Computed values

When Mn4Fe2Ga3 (P-3m1) (j: 0.3, double counting: fixed, bands: r2scan, kelvin: 600, wavelength: 5000) is calculated with r2SCAN+DMFT at 600 K with J = 0.3 eV and a fixed double counting, the calculated paramagnetic-state gap in the dynamical mean-field theory calculation of optical properties is 0.0 eV, the DMFT reflectance at 5000 nm is 86 %, the absorption coefficient at a wavelength of 5000 nm from dynamical mean-field theory is 30.9 per μm, the optical spectral weight ratio SW_DMFT/SW_band (0.5 eV cutoff) is 92 %, the fraction of incident solar energy absorbed by the flat metal surface in DMFT is 41.2 % and the DMFT luminous transmittance of a 10 nm thick metallic film is 25 %.
When NdIn3(BO3)4 (R32) is calculated with r2SCAN meta-GGA (remark: 4f moments left out), the net magnetization is 0.00 μ_B/atom.
When BiScTeO6 (P-31c) is calculated with phonons at Γ and the response to a field (r2SCAN+rVV10), the DC dielectric constant specified in the AMSET settings is 25.9 and the effective polar-optical-phonon (POP) energy is 49 meV.
We ran r2SCAN meta-GGA on ZnIn (Cmcm) and found that its heat of formation is 0.04 eV per atom.
We ran r2SCAN meta-GGA on Tb2PdO4 (Cmce) (remark: 4f levels left out) and found that its calculated band-gap energy is 0.62 eV.
When Cu2BeSiTe4 (I-42m) is calculated with r2SCAN meta-GGA, the ρ_calc is 5.58 g/cc, the E_compound − E_competing phases is 34 meV/atom and the E_coh is 3.35 eV per atom.
We ran strained cells' levels (r2SCAN, without spin-orbit coupling) on Ag2CdGeS4 (Pna21) and found that its deformation potential E_def of the valence band is 2.3 eV.
We ran r2SCAN meta-GGA on the Co19Si8B4(20-1) surface (C2) and found that its surface energy is 2.52 J/m².
We ran r2SCAN, for the best-conducting or the mean polarisation on CaMgAl (Imma) and found that its ħω_p of the lowest plasmon (most conductive polarisation or polarisation average) is 11.52 eV.
We ran r2SCAN meta-GGA on CrNb3S6 (P6322) and found that its bulk modulus B is 90 GPa.
When Cu2GeTeSe2 (Imm2) is calculated with r2SCAN meta-GGA, the ρ_calc is 5.79 g/cc, the E_compound − E_competing phases is 11 meV/atom, the E_coh is 3.40 eV per atom and the density of states at the Fermi level is 0.03 per eV per atom.
We ran full matrix elements in PBEsol, on HSE06's bands on GaSiO3 (P-31m) and found that its electron mobility μe (full matrix elements) is 170 cm² V⁻¹ s⁻¹.
When Ca7Sb3N2 (I4/mmm) is calculated with r2SCAN, for the best-conducting or the mean polarisation (remark: above a zero of ε1 at 1.09 eV that is too damped to count), the ħω_p of the lowest plasmon (most conductive polarisation or polarisation average) is 13.00 eV.
When BaWN3 (C2/m) is calculated with r2SCAN meta-GGA, the atomic volume is 16.9 Å3/atom.
We ran DFT-LDA on Cr3Si-type Nb3Al and found that its ρ_calc is 7.62 g/cc, its E_compound − E_competing phases is 37 meV/atom and its density of states at the Fermi level is 1.53 per eV per atom. As measured, Nb3Al (Pm-3n) has a density of 7.3 g/cm³ (A15).
When Zn3In2Se6 (R3) is calculated with HSE06 hybrid DFT, the calculated band-gap energy is 1.86 eV.